Calculated properties

amorphous InGaZnO4, In atom (with a share of the trapped electrons; neighbours O at 2.11, 2.12, 2.26 and 2.41 Å; nearest metal Ga at 2.64 Å; 4.52 Å from the defect) at interstitial H (charge -1; as a hydroxyl; nearest metals Ga at 2.4 Å, Zn at 2.6 Å, In at 2.8 Å, Ga at 3.1 Å and Zn at 3.3 Å) by r²SCAN ΔSCF (remark: not checked against measurements; a learned potential made the glass; metals trap two of the electrons, and in HSE06 such forms are almost never as stable as charge +1; includes a lasting rearrangement of the glass; without the cell's charged background, about 0.2 eV higher per unit of positive charge) -> core-level In 3d binding-energy shift (relative to its element's mean in the defect-free film) -0.30 eV